DFT results

We ran DFT-HSE06 on Mg on Ga's site with added H near the interface of Al2O3 on GaN(0001) (6.2 Å into the GaN from interface 1, the Ga face, (0001), of GaN against Al2O3) (remark: one site in one model) and found that its net magnetic moment (spin only) in charge state 0 is 0.00 μB.
When a V_O–F complex near the m-HfO2(001)/a-SiO2 interface (at a depth of 1.5 Å in monoclinic HfO2 from interface 1) is calculated with DFT-HSE06 (remark: one site in one model), the net magnetic moment (spin only) in charge state +1 is 0.00 μB, the shortest bond length of the F atom, to Hf, charge state +1 is 2.109 Å and the net atomic charge on the F atom from IAO population analysis, charge state +1 is -0.50 e.
We ran DFT-HSE06 on P on Si's site with added H near the interface of nitrided SiO2 on the polar faces of 4H-SiC (5.8 Å into the 4H-SiC from interface 1 (4H-SiC Si face (0001), SiO2 nitrided)) (remark: one site in one model) and found that its net magnetic moment (spin only) in charge state +1 is 1 μB and its largest atomic Hirshfeld spin population, on P, charge state +1 is 0.37 μB.